DFT results

Crystal; Symmetry; Case; Theory; Result
1T-ZrTe2; P-3m1; (0001) surface; r2SCAN+D4; surface energy 0.13 J/m²
monoclinic HgGeSiO5; C2/c; -; DD-RSH-CAM with spin-orbit coupling; offset of the lowest direct gap above the band gap calculated with DD-RSH-CAM 0.20 eV
MnCoAs2; P-3m1; (10-10) surface; DFT-r2SCAN; surface energy 1.14 J/m²
cubic In27BiAs26; F-43m; -; HSEsol; theoretical energy gap 0.30 eV